Simulation summary

Hf₀.₅Zr₀.₅O₂ (monoclinic, P21/c), εxx = εyy = -3% referred to the polar phase's (001) plane, this phase's own lowest-energy orientation, one SQS realization, Hf₁₆Zr₁₆O₆₄ by r2SCAN+rVV10 => average QTAIM atomic charge of Hf 2.71 e, average QTAIM atomic charge of Zr 2.67 e, average QTAIM atomic charge of O -1.35 e
tetragonal (P42/nmc) Hf0.5Zr0.5O2 with uncompensated vacancies on 3.12% of the O sites, clamped to the polar phase's (111) plane at +2% biaxial strain, in its own lowest orientation, one quasi-random Hf16Zr16O62 cell by r2SCAN+rVV10 (remark: the tetragonal cell is distorted, and is tetragonal only on average) => average QTAIM atomic charge of Hf 2.73 e, average QTAIM atomic charge of Zr 2.55 e, average QTAIM atomic charge of O -1.36 e
monoclinic HfO₂ (P21/c) with uncompensated O vacancies on 3.12% of O sites, in its most stable orientation for a coherent match to the (111) plane of the polar polymorph under 0% biaxial strain, Hf₃₂O₆₂ supercell by r2SCAN+rVV10 (remark: the monoclinic phase is strongly distorted) => average QTAIM atomic charge of Hf 2.65 e, average QTAIM atomic charge of O -1.37 e
antipolar orthorhombic (Pbca) HfO2, clamped to the polar phase's (111) plane at +2% biaxial strain, in its own lowest orientation by r2SCAN+rVV10 => average QTAIM atomic charge of Hf 2.74 e, average QTAIM atomic charge of O -1.37 e